With r2SCAN, we obtain for the Zr-Ni-Ag compound ZrNi4Ag [F-43m] (+2.4% equibiaxial strain in (001), other strain components zero) a ρph(300 K) in the ab plane of 14.45 μΩ·cm, a phonon resistivity ρph parallel to c at room temperature of 13.82 μΩ·cm, an electron-phonon interaction constant lambda of 0.146 and a 300 K electron mean free path of 9.316 nm.
With HSE12+SOC, we obtain for HfZr2NbN4 (hafnium zirconium niobium nitride) [Pmm2] a computed energy gap of 0.00 eV.
With SCAN, we obtain for the Mn-Ga compound MnGa [P2_13] (at 10 GPa) a net magnetization of 1.54 μB per atom.
With r2SCAN, we obtain for the Nb-Mo-Pt compound NbMoPt6 [P-6m2] a D(E) averaged from about 0.4 eV below to about 0.4 eV above EF of 0.611 states/eV per atom, a frequency of the highest optical mode at Γ in the computed cell of 191.9 cm^-1 and a ΔH_mix relative to MoPt3 (P63/mmc) and NbPt3 (P63/mmc) of -2.968 meV/atom.
With r2SCAN, we obtain for hexagonal hafnium diboride (under uniaxial strain of +2% in the [1-100] direction, other dimensions fixed) a D(E) averaged from about 0.2 eV below to about 0.2 eV above EF of 0.093 states/eV per atom, an elastic strain energy of 7.336 meV/atom and a σ_uniaxial (tensile > 0) of 11.60 GPa.
Calculations on the Ta-Pt compound TaPt5 [C2/m] (+3% equibiaxial strain in (001), other strain components zero) with r2SCAN yield a D(E) averaged from about 0.2 eV below to about 0.2 eV above EF of 0.667 states/eV per atom, an elastic strain energy of 47.25 meV/atom and an average in-plane stress (σxx + σyy)/2 (tensile > 0) of 14.92 GPa.
With r2SCAN, we obtain for AgCuIn2Te4 (silver copper indium telluride) [I-42m] (+2% equibiaxial strain in (001), other strain components zero) (remark: without LO-TO splitting) a highest-frequency Γ mode without LO–TO splitting of 164 cm^-1.
With r2SCAN, we obtain for Mg4ZnS3Se2 [R3m] a low-frequency dielectric constant of 7.0.
Calculations on CuBS2 [I-42d] with PBEsol yield a C44 of 84.30 GPa, a Poisson's ratio (Voigt–Reuss–Hill average) of 0.276, a polycrystalline P-wave velocity of 7.218 km s⁻¹, a polycrystalline transverse sound velocity of 4.018 km s⁻¹ and a Debye characteristic temperature from elastic data of 555.6 K.
Calculations on YSc2GaN4 (yttrium scandium gallium nitride) [Pmm2] with DD-PBE0 yield a computed energy gap of 3.61 eV.
With DD-r2SCANH, we obtain for SrMg2H6 (strontium magnesium hydride) [P4/mmm] a computed minimum direct band gap of 5.016 eV.
Calculations on Nb3CN2 [Amm2] with PBEsol yield an enthalpy of formation of -0.97 eV per atom.
Calculations on cobalt monosilicide [Immm] with HSE06 yield a D(E) averaged from about 0.2 eV below to about 0.2 eV above EF of 0.203 states/eV per atom and a mean carrier speed at the Fermi energy of 5.124 10⁵ m/s.
Calculations on ordered Ga0.8Al0.2P [Imm2] with r2SCAN yield a hole effective mass mh* harmonically averaged over directions of 0.253 m_e.
Calculations on the Ru-Cu-Al compound RuCu2Al [F-43m] with TM yield a cell volume per atom of 12.4 A^3/atom.
With PBEsol, we obtain for TiGe3O8 [C2/m] a lowest zone-center optical phonon frequency (negative if imaginary) of 113.3 cm^-1, an average lattice thermal conductivity at room temperature of 19.64 W m⁻¹ K⁻¹ and an average κL at room temperature (isotopically pure) of 20.09 W m⁻¹ K⁻¹.
With PET-MAD-S 1.6 (machine-learned potential), we obtain for PbSn2ZnTe4 [C2/m] (on the lattice of CdSn2ZnTe4) a lowest zone-center optical phonon frequency (negative if imaginary) of 34.86 cm^-1.
Calculations on CsNaMoCl6 [P312] (+1.2% biaxial strain in the (0001) plane) with HSE06 yield a largest atomic spin magnetic moment of 1.711 Bohr magnetons.
With r2SCAN+rVV10, we obtain for the Mo-V compound MoV [Pm-3m] a cell volume per atom of 14.2 A^3/atom.
Calculations on Hf2ZrN4 [C2/m] with r2SCAN yield an enthalpy of formation of -1.85 eV per atom.
Calculations on GaAl2PAs2 [P3m1] with PBEsol (remark: without LO-TO splitting) yield a highest-frequency Γ mode without LO–TO splitting of 421 cm^-1.
With r2SCAN, we obtain for Pb2Cl5F [I4mm] (remark: doubtful) a hole effective mass mh* harmonically averaged over directions of 1.288 m_e.
Calculations on RbAsS2 [Cc] (+2% biaxial strain in the (010) plane, other dimensions held) with r2SCAN yield an elastic strain energy of 3.177 meV/atom and an average in-plane stress (σxx + σyy)/2 (tensile > 0) of 0.736 GPa.
Calculations on the Nb-Co-Ir-Al compound Nb3CoIr2Al6 [Cmmm] with HISS yield a D(E) averaged from about 0.4 eV below to about 0.4 eV above EF of 0.220 states/eV per atom.